First-principles data

## KPt2Se3 (space group P-3m1)
r2SCAN meta-GGA results
D_calc: 7.05 g/cm3
E_hull (compound itself excluded from the hull): -54 meV/atom
energy of cohesion: 4.05 eV/atom

## Hf2Zr3Ti (space group No. 187)
r2SCAN meta-GGA results
D_calc: 8.50 g/cm3
E_hull (compound itself excluded from the hull): 73 meV/atom
energy of cohesion: 5.72 eV/atom
N(EF): 0.73 per eV per atom

## SnGe3Te4 (space group No. 160)
r2SCAN+rVV10 results
D_calc: 6.10 g/cm3
E_hull (compound itself excluded from the hull): 38 meV/atom
energy of cohesion: 3.29 eV/atom

## LuPdGa2 (space group No. 63)
r2SCAN meta-GGA results
D_calc: 9.91 g/cm3
E_hull (compound itself excluded from the hull): -33 meV/atom
energy of cohesion: 4.34 eV/atom
N(EF): 0.34 per eV per atom

## Ta5Os (space group C2/m)
r2SCAN meta-GGA results
D_calc: 17.63 g/cm3
E_hull (compound itself excluded from the hull): 7 meV/atom
energy of cohesion: 8.23 eV/atom
N(EF): 0.68 per eV per atom

## Cu3Sn4 (space group No. 12)
r2SCAN meta-GGA results
D_calc: 8.02 g/cm3
E_hull (compound itself excluded from the hull): 78 meV/atom
energy of cohesion: 3.45 eV/atom
N(EF): 0.33 per eV per atom

## HgGeSb2 (space group No. 122)
r2SCAN+rVV10 results
D_calc: 6.92 g/cm3
E_hull (compound itself excluded from the hull): 97 meV/atom
energy of cohesion: 2.50 eV/atom
N(EF): 0.02 per eV per atom

## CdAlBiTe (space group No. 160)
r2SCAN meta-GGA results
D_calc: 5.89 g/cm3
E_hull (compound itself excluded from the hull): 2 meV/atom
energy of cohesion: 2.59 eV/atom

## TiNiSi-type MnCoGe
r2SCAN meta-GGA results
D_calc: 7.95 g/cm3
E_hull (compound itself excluded from the hull): 22 meV/atom
energy of cohesion: 4.15 eV/atom
N(EF): 0.16 per eV per atom

## Zr8C4O3 (space group No. 166)
r2SCAN meta-GGA results
D_calc: 6.78 g/cm3
E_hull (compound itself excluded from the hull): 13 meV/atom
energy of cohesion: 7.39 eV/atom
N(EF): 0.31 per eV per atom

## ZrTeS (space group No. 164)
r2SCAN+rVV10 results
D_calc: 5.22 g/cm3
E_hull (compound itself excluded from the hull): 35 meV/atom
energy of cohesion: 5.25 eV/atom
N(EF): 0.26 per eV per atom

## Sr2(O2)F2 (space group No. 12)
r2SCAN meta-GGA results
D_calc: 4.38 g/cm3
E_hull (compound itself excluded from the hull): 17 meV/atom
energy of cohesion: 4.97 eV/atom

## Pr11Ni4In9 (space group Cmmm)
r2SCAN+rVV10 results
D_calc: 7.53 g/cm3
E_hull (compound itself excluded from the hull): -7 meV/atom
N(EF): 0.59 per eV per atom

## HgAu2SnTe3S (space group No. 8)
r2SCAN+rVV10 results
D_calc: 7.84 g/cm3
E_hull (compound itself excluded from the hull): 129 meV/atom
energy of cohesion: 2.85 eV/atom

## LaCu3Zn2 (space group Cmcm)
r2SCAN meta-GGA results
D_calc: 7.57 g/cm3
E_hull (compound itself excluded from the hull): 14 meV/atom
energy of cohesion: 3.33 eV/atom
N(EF): 0.37 per eV per atom

## Ag2CdGeTe2Se2 (space group No. 5)
r2SCAN meta-GGA results
D_calc: 5.79 g/cm3
E_hull (compound itself excluded from the hull): 22 meV/atom
energy of cohesion: 2.82 eV/atom